First-principles data

Compound; Case; Theory; Remark; Hf 4f BE shift vs. HfF4(g) (solid from EF, gas from E_vac) [eV]
monoclinic HfO2(010) sandwiched between Mo(110) electrodes with 5.6 additional O atoms/nm²; "Hf atom (bonded to 5 O at 1.99 to 2.41 Å and 1 Mo at 3.44 Å; 2.0 Å from the defect's centre; 2.6 Å into the monoclinic HfO2(010) from the electrode's outer plane) at an O vacancy (1.7 Å into the monoclinic HfO2(010) from the electrode's outer plane) in a stack"; LAK ΔSCF on r2SCAN geometries; "atoms' shifts narrowly missed their lab check; one small model of the interface; a final state screened by an electron from the metal, up to 1 eV under the poorly screened one; the oxide's binding energies are probably too high"; -9.12
sandwich of non-crystalline HfO2 between tungsten (110) slabs enriched in oxygen by 6.2 atoms per nm²; "Hf atom (bonded to 6 O at 2.05 to 2.42 Å and 1 N at 2.10 Å; bonded to the added N; 3.0 Å into the amorphous HfO2 from the electrode's outer plane) at N on O's site (1.3 Å outside the electrode's outer plane) in a stack"; LAK ΔSCF on r2SCAN geometries; "atoms' shifts narrowly missed their lab check; one small model of the interface; the stack has a lower, rebuilt form; a final state screened by an electron from the metal, up to 1 eV under the poorly screened one; the oxide's binding energies are probably too high"; -8.94